Computed values

Within EAM (force field), Co2PdNi in R-3m, no. 166 is found to have a volume of 12.2 Å3/atom.
Within PBE, GaP (gallium monophosphide) in P63mc, no. 186 (fixed InP cell) (remark: doubtful) is found to have an arithmetic mean of the Voigt and Reuss shear moduli of 31.79 GPa, a Hill Young's modulus EH of 61.18 GPa, an elastic stiffness c11 of 63.24 GPa, an elastic stiffness c12 of -0.93 GPa, an elastic stiffness c13 of -5.47 GPa and an elastic stiffness c33 of 67.94 GPa. When unstrained GaP (F-43m) is measured, the shear modulus is 56 GPa (polycrystal, 298 K) and the Young's modulus is 142 GPa.